Computed values

compound  symmetry  case  theory  remark  formation enthalpy [eV]
PtAu15  P-6m2  neutral gold vacancy defect (VAu) (site 5 of 5), 32-atom cell, Pt-rich growth conditions  PBEsol  -  0.68
Na2LiTlCl6  R3  neutral Na vacancy (site 1 of 2), 40-atom cell, from the pure elements  HSE06  doubtful: it includes the strain energy of another functional's geometry  5.85